With r²SCAN, we obtain for Ag2Rh3IrCa4 [Cm] a formation enthalpy of -0.3 eV atom⁻¹.
With r²SCAN, we obtain for Sr3CoO6 [C2/m] (on the lattice of Ba3CoO6) a lowest ω_opt(Γ) (< 0 if imaginary) of -179.1 cm-1.
Calculations on NbZrCN [R3m] with PBEsol yield a mean atomic volume of 11 A^3/atom.
With PBEsol, we obtain for germanium (Ge) [P43212] (+1.5% (001) biaxial strain) a theoretical energy gap of 0.2 eV.
With r2SCAN+D3(BJ), we obtain for BaMgZnGa2 [F222] a N(E) within ~0.4 eV of E_F of 0.467 states/eV per atom.
With PBEsol, we obtain for AuPdTi [I4mm] (-1.5% biaxial strain parallel to (110), zero out-of-plane strain) a N(E) within ~0.2 eV of E_F of 0.496 states/eV per atom, an average Fermi velocity of 3.753 10⁵ m/s, an E_strain of 10.62 meV per atom and an average in-plane stress (tensile positive) of -7.634 GPa.
Calculations on K2ClBr [R-3m] with HSE06 yield a theoretical minimum direct band gap of 5.709 eV.
With PBEsol, we obtain for ordered Hg0.25Zn0.75Te [R3m] a mean atomic volume of 29 A^3/atom.
With PET-OMAD-S+D3(BJ) (machine-learned potential), we obtain for Sc2CuAuTe4 [I-42m] (cell parameters taken from AuCuIn2Te4) a lowest ω_opt(Γ) (< 0 if imaginary) of -27.64 cm-1.
With MACE-MPA-0 (machine-learned potential), we obtain for Sn2Ni3Pd2 [R-3m] (remark: without LO-TO splitting) a top zone-centre optical mode of 207 cm-1.
Calculations on PbHfSi2O8 [I-4m2] with HSE06 yield a theoretical energy gap of 3.1 eV.
Calculations on Cu3Au-type Pt3Mn (+1.6% (110) biaxial strain) with r²SCAN yield a N(E) within ~0.2 eV of E_F of 0.726 states/eV per atom, an average Fermi velocity of 4.660 10⁵ m/s, an electron spin polarization in an energy window around E_F of 18.79 %, a maximum spin magnetic moment on a single atom of 4.154 Bohr magnetons, an E_strain of 9.185 meV per atom and an average in-plane stress (tensile positive) of 5.989 GPa. Measurements on unstrained Pt3Mn (Cu3Au type, Pm-3m) find an ordered moment of 3.64 μB (for Mn, ordered state).